Simulation summary

transition-state theory on rev-vdW-DF2//r2SCAN+rVV10 (no better than guessing on published processes) predicts that the initial uptake of MoOF4 after the inhibitor acetylacetone (enol) (100 Pa; a full layer wherever it stays) on adsorbate-free TiN(100) paired with non-crystalline SiO2 bearing 4.1 OH per square nanometre (gas-phase precursor at a pressure of 10 Pa) (remark: this method missed its lab check on sticking probabilities; first steps on ideal surfaces, not a film's selectivity; one patch of a glass that a learned potential made; the limits are for a further step that takes 1 s or no time; the slab has a lower form; this approach missed its lab check on selectivity; uptake on TiN(100) may be too low) has a lower bound on log₁₀(r_TiN(100)/r_SiO2) at 250 °C of -9.1, a lower bound on log₁₀(r_TiN(100)/r_SiO2) at 400 °C of -9.7, a lower bound on log₁₀(r_TiN(100)/r_SiO2) at 550 °C of -10.3, an upper bound on log10(r_TiN(100)/r_SiO2) at 250 °C of 0.7, an upper bound on log10(r_TiN(100)/r_SiO2) at 400 °C of -6.7 and an upper bound on log10(r_TiN(100)/r_SiO2) at 550 °C of -5.6.